{"formula": "the gas-phase ligand exchange SnCl2 + SiH(CH3)3 → SnHCl + SiCl(CH3)3", "xc": "ωB97X-D3(BJ)", "r(Sn–H) for the bond formed in the first product [Å]": 1.77, "MBO(Sn–H) for the new bond in the first product": 0.96, "Hirshfeld atomic charge of tin in product 1 [e]": 0.39, "Si–Cl internuclear separation for the new bond in the second-listed product [Å]": 2.08, "second-product Mayer bond order for the newly created Si–Cl bond": 1.09, "Hirshfeld partial charge q(Si) in the second product [e]": 0.39}